Calculated properties

α-Al₂O₃, N_{O}–N_{O}, charge -1, spin 1/2, about C1 symmetry, nucleus: Al with 5 O at 1.87 to 1.98 Å and 1 N at 1.99 Å, 4.58 Å from the atom with the most spin
functional: PBEsol on HSE06 geometries
remark: the isotropic part lacks core polarization
isotropic hyperfine parameter a for ²⁷Al: 59.0 MHz
axial hyperfine coupling constant b of ²⁷Al with A∥ = a + 2b: 6.34 MHz

InGaZnO₄ (P2/m, #10), Hᵢ–V_{O}, with its cations ordered, on the O site with 3 In + 1 Zn neighbours at a mean 2.12 Å, net spin 1 μB at charge +2 and 0 μB at charge +1, in a metastable form at charge +1
functional: HSE06
remark: one charge is never the lowest (negative U); the pair isn't bound at some charges
(2+/+) double donor level above the valence band: 2.24 eV
(2+/+) double donor level below the conduction band: 0.78 eV

substrate-free HfO₂ film 6 cation layers thick, cut parallel to the (100) plane of the monoclinic P21/c crystal, with 1 × (O replaced by NH) on each face per 27 Å² cell
functional: HSE06 on r²SCAN+rVV10 geometries
remark: not checked against measurements; sensitive to the arrangement of H; the k-mesh can miss a band edge
electron affinity from the bulk CBM, averaged over both surfaces: 1.38 eV

a single Rh adatom at a B step (with a triangular microfacet) of Rh(111)
functional: RPBE
remark: the same calculation in r2SCAN+rVV10 missed its lab check on barriers
terrace hopping barrier, upper terrace: 0.174 eV
E_d for hopping along the lower side of the step edge: 0.548 eV
descent saddle-point energy for the hop mechanism, relative to the upper-edge adsorption site: 0.479 eV
Ehrlich–Schwöbel barrier via hopping (saddle-point energy at the step minus that on the terrace): 0.323 eV
E_a for step descent by exchange (initial state at the upper step edge): 0.304 eV
Ehrlich–Schwoebel barrier for exchange (step-descent saddle energy minus terrace saddle energy): 0.148 eV

electron-impact dissociative attachment of BaF₂ gas forming BaF and F⁻
functional: PBE0-D3(BJ)//ωB97X-D3(BJ)
remark: not checked against measurements
thermochemical threshold E_th(0 K): 2.67 eV

MoOCl3 adsorbed on Mo(110)
functional: rev-vdW-DF2
remark: some starts fell apart, so it may be short-lived
nearest-neighbour distance from adsorbate Mo to surface Mo: 2.43 Å
d(Cl_ads–Mo_surf), shortest: 2.62 Å
d(O_ads–Mo_surf), shortest: 2.10 Å
r_max(Mo–Cl), adsorbate-internal bonds: 2.58 Å
internal Mo-O bond length of the adsorbate: 2.16 Å

cubic SrTiO₃ (Pm3̄m, #221), As_{Sr}, in the growth that favours it most, with chemical potentials relative to the elements of 0 eV for As and -5.09 eV for Sr
functional: r²SCAN with HSE06 band edges + a hydrogenic model with r²SCAN's band mass
remark: not checked against measurements
formation energy in the 0 charge state with the Fermi level at the valence band maximum: 1.54 eV

the aqueous cleavage of the Si-N bond of Si(OSiH3)(NH2)2-NHSiH3 (a cluster model of silicon oxynitride) by H3PO4, 3 further explicit waters, etchant at 1 mol/L, an alternative to the lowest path found, associative path
functional: ωB97M-V/C-PCM//B3LYP-D4
remark: this method missed its lab check; rough, as a constrained structure stands in for a saddle; ωB97M-V's Si-N barriers are far below those from measured etch rates
effective activation Gibbs energy at 25 °C (maximum rise above the lowest preceding minimum, reactants included): 82.0 kJ/mol

solution equilibrium [In(H₂O)₆]^3+ + C₂H₃O₃^- <=> [In(C₂H₃O₃)(H₂O)₄]^2+ + 2 H₂O with water as the solvent, ligand, in any protonation state: glycolate
functional: ωB97M-V/SMD//B3LYP-D4 with 12 explicit outer waters
remark: this method missed its lab check; the method's mean absolute error on like measurements is 1.8 log units
base-10 logarithm of the binding constant K at 25 °C: 4.1
standard molar Gibbs energy of reaction at 25 °C: -23.4 kJ/mol

diamond cubic Si (Fd-3m), interstitial H, charge +1, no free-carrier scattering, 1e20 defects/cm³
functional: r²SCAN + T-matrix and Boltzmann transport
remark: this method missed its lab check on dopants that give free carriers; rough, as an atom is too loosely held to be harmonic
κ_L (300 K, massless defect, IFC perturbation only): 129 W/mK

Ru (0001), bare, reaction [C5H6O2]H* + Ru(EtCp)2 → [C5H6O2]Ru(EtCp)* + EtCpH (Ru(EtCp)2 = bis(ethylcyclopentadienyl)ruthenium) at a full inhibitor layer of acetylacetone (enol) (bound by Hacac → C5H7O2* + ½ H2; 2.5 per nm²), less one molecule per cell,, 1.57 nm² cell, gas at 10 Pa
functional: transition-state theory on rev-vdW-DF2//r²SCAN+rVV10
remark: not checked against measurements; no saddle was found; the products lie above the transition state; with estimated vibrations
log10 of net reaction events per site per second at 150 °C, disregarding competing reactions: -3.6
log10 of net reaction events per site per second at 250 °C, disregarding competing reactions: -3.2
log10 of net reaction events per site per second at 350 °C, disregarding competing reactions: -2.8

gaseous PtO(OH)2, name: dihydroxooxoplatinum
functional: CCSD(T)//ωB97X-D3(BJ)
remark: not checked against measurements
VIE: 9.58 eV
adiabatic ionization energy (AIE): 9.48 eV
vertical electron affinity (VEA): 1.32 eV
adiabatic electron affinity: 2.68 eV
negative-ion vertical detachment energy: 3.61 eV

H₃PO₄-promoted Si–N hydrolysis of the silicon nitride model cluster Si(NHSiH₃)₂(OH)-NHSiH₃ in water, 3 further explicit waters, etchant at 1 mol/L, associative path
functional: ωB97M-V/C-PCM//B3LYP-D4
remark: this method missed its lab check
ΔG(separated reactants → reactant complex) at 25 °C: 40.8 kJ/mol
Gibbs energy of activation Δ‡G for TS1 measured from the isolated reactants (formation of the Si-O bond, 25 °C): 48.4 kJ/mol
relative free energy ΔG of the adduct IM1 at 25 °C (separated reactants taken as zero): 32.6 kJ/mol
ΔG of TS2 vs. separated reactants (H transfer, 25 °C): 43.9 kJ/mol
Gibbs free energy change from the separated reactants to the second intermediate, an adduct, at 25 °C: 18.2 kJ/mol
relative Gibbs energy of the third transition state (Si-O bond formation, 25 °C, separated reactants = 0): 65.9 kJ/mol

tetragonal ZrO₂:Sr,Ta (P42/nmc, 3.12% Sr and 6.25% Ta relative to all cations), stress-free, one quasi-random Zr29Ta2SrO64 cell
functional: PBEsol
remark: the same calculation in r2SCAN+rVV10 missed its lab check
direction-averaged clamped-strain static permittivity: 51.3
lowest principal clamped static permittivity ε^S: 22.6
intermediate principal component of the static permittivity tensor (clamped): 57.2
maximum principal value of the clamped static dielectric tensor (constant strain): 74.1

gaseous Pt(PF3), name: (trifluorophosphine)platinum
functional: ωB97M-V//ωB97X-D3(BJ)
E(cation//cation) − E(cation//neutral): -0.31 eV
anion relaxation energy (E_relaxed − E_neutral geometry): -0.17 eV

a Ge dangling bond (backed by two Si and one Ge) near the interface of SiO2 on relaxed Si0.5Ge0.5(001), 0.9 Å into the Si0.5Ge0.5 from interface 1, total charge +1, reaction: Ge-H + H in a bond of the channel → bare Ge + H2
functional: r²SCAN
remark: one path at one site in one model; the same calculation in HSE06 missed its lab check
forward activation energy: 0.95 eV
activation energy of the reverse reaction: 0.22 eV
ΔE_rxn: 0.73 eV

gas-phase ion-pair formation e⁻ + GeMeF3 → GeF3⁻ + CH3⁺ + e⁻
functional: CCSD(T)//ωB97X-D3(BJ)
remark: not checked against measurements
thermochemical threshold E_th(0 K): 9.81 eV

second intermediate in the cleavage of the Ge–O bond of the GeO₂ cluster model Ge(OH)₃-OGe(OH)₃ by H₂PO₄⁻ in aqueous solution, 3 further explicit waters, etchant at 1 mol/L, associative path; at this point: adduct
functional: B3LYP-D4/C-PCM
Ge–O(leaving group) distance: 2.153 Å

self-supporting (100)-cut sheet of tetragonal anatase (I41/amd) TiO₂ made up of 8 layers of cations, 2×1 cell, with 2 H2O taken up on each face per 72 Å² cell
functional: r²SCAN+rVV10
remark: not checked against measurements
vertical distance from cation layer 1 to cation layer 2, counted from the surface and averaged over the upper and lower faces: 1.887 Å
vertical distance from cation layer 2 to cation layer 3, counted from the surface and averaged over the upper and lower faces: 1.924 Å
vertical distance from cation layer 3 to cation layer 4, counted from the surface and averaged over the upper and lower faces: 1.870 Å
vertical distance from cation layer 4 to cation layer 5, counted from the surface and averaged over the upper and lower faces: 1.914 Å

gas-phase reaction B(iPr)3 → BH(iPr)2 + propene
functional: ωB97M(2)//PBE0-D3(BJ)
remark: the same calculation in ωB97M-V missed its lab check
Δ‡H at 298 K (one step): 131.6 kJ/mol

hexagonal wurtzite AlN, (0001) film at +1% biaxial strain
functional: r²SCAN+rVV10
average Z*_Born(Al) for directions perpendicular to c: 2.53 e
Z*_33(Al), mean, with axis 3 along c: 2.70 e
average Z*_Born(N) for directions perpendicular to c: -2.53 e
Z*_33(N), mean, with axis 3 along c: -2.70 e

SrAg₂Ge₂ (I4/mmm, #139), averaged over orientations, single crystal with fully diffuse surfaces
functional: r²SCAN + a Boltzmann size-effect model
remark: not checked against measurements; its bulk resistivity comes from a calculation that missed its lab check
resistivity of a 5 nm wide square wire at 295 K: 46.0 μΩ-cm
resistivity of a 10 nm wide square wire at 295 K: 29.6 μΩ-cm
resistivity of a 20 nm wide square wire at 295 K: 21.2 μΩ-cm
resistivity of a 50 nm wide square wire at 295 K: 16.3 μΩ-cm

bcc V(110)/fcc Cu(111) interface, listed from the bottom up, matched at 5:6 surface cells, strained by up to 1.9%, each crystal's close-packed rows turned from the last one's by 19°
functional: PBEsol + Landauer transport
remark: the same calculation in r2SCAN missed its lab check; an idealized interface; its magnetic state is unsure
area-specific resistance: 0.848 fΩ m²
1 − T̄ for electrons incident from the lower V (T̄ = mean transmission probability): 68.8 %
R̄ (incident from top Cu): 41.6 %
specific Landauer conductance (per unit area): 0.6505 ×10¹⁵ S/m²

monoclinic ZrO2 (P21/c), N on O's site, charge +2, spin 1/2, on the O site with 3 Zr at a mean 2.09 Å, about C1 symmetry, nucleus: Zr with 7 O at 2.07 to 2.30 Å, 3.13 Å from the atom with the most spin
functional: HSE06
remark: the isotropic part is numerically unsure by about 3 MHz; the isotropic part lacks core polarization
isotropic ⁹¹Zr HFCC: -12.5 MHz

InAs (F-43m) with Si on 6.25% of the As sites (1.1×10²¹ cm⁻³), periodic array of neutral dopants, at the undoped r2SCAN+rVV10 lattice, no spin-orbit coupling
functional: r²SCAN
remark: not checked against measurements
band velocity at the Fermi surface normalized to the undoped band's (corrected for the dopant array's band folding): 1.03
Fermi-surface spectral weight of the unfolded band: 80 %
proportion of the band's wavefunction weight on Si sites at E = E_F: 8.3 %
pre-doping band weight on the replaced atom at E_F: 4.6 %

electron-impact dissociative attachment of SF₂ gas forming SF and F⁻
functional: r²SCAN-D4//ωB97X-D3(BJ)
remark: not checked against measurements
thermochemical threshold E_th(0 K): 0.52 eV

single gas-phase pair of neutral Al and Y atoms, lowest electronic state found, head-on collision, by centre-of-mass energy
functional: scalar-relativistic Hartree-Fock
remark: not checked against measurements
internuclear separation at closest approach for E = 1000 eV: 0.508 Å
internuclear separation at closest approach for E = 3000 eV: 0.3322 Å

amorphous ternary oxide containing gallium and zinc in a mole ratio of 1 to 2, O atom (bonded to 1 Ga and 2 Zn at 1.80 to 1.94 Å) (the lower in coupling of 2 such), defect-free, quenched sample 2
functional: LAK on r²SCAN geometries
remark: such values missed their lab check; a learned potential made the glass
C_Q(¹⁷O): 4.64 MHz

alpha-quartz SiO₂ (P3₂21, #154), C_{Si}–C_{O}, charge 0
functional: r²SCAN
remark: such values missed their lab check
initial-state O 1s core-level binding energy shift relative to the pristine crystal for an atom 3.3 Å from the defect center: 0.22 eV
initial-state O 1s core-level binding energy shift relative to the pristine crystal for an atom 3.7 Å from the defect center: -0.11 eV
initial-state O 1s core-level binding energy shift relative to the pristine crystal for an atom 4.1 Å from the defect center: 0.26 eV
O 1s binding energy shift from the defect-free crystal in the initial-state approximation, for one atom 4.2 Å from the defect centre (lower value of 2 site types at this distance): -0.14 eV
O 1s BE shift vs. defect-free bulk in the initial-state approximation (single atom 4.2 Å from the defect centre, higher-valued of 2 environments at this distance): 0.24 eV

S_ad on CoSi(100) (mixed Co/Si termination), 1.3 S atoms/nm², most stable site
functional: rev-vdW-DF2
S vibrational frequency (lowest of three modes, frozen lattice): 146 1/cm
second lowest of the three S normal-mode frequencies in a rigid host: 234 1/cm
largest of the three sulfur vibration frequencies in the rigid-lattice approximation: 355 1/cm

2H-MoS₂, K_{Mo}
functional: r²SCAN+rVV10
remark: this charge state isn't settled
shortest K–S bond length, q = -1: 2.61 Å
displacement of K from the lattice site in charge state -1: 0.41 Å

B4 ZnO, Fe_{Zn}, charge +1, 5 unpaired electrons
functional: PBEsol
on-site force constant of Fe along the softest direction: 17.3 eV/Å²
intermediate principal on-site spring constant k_mid of iron: 18.1 eV/Å²
largest eigenvalue of the on-site force-constant matrix of Fe: 18.1 eV/Å²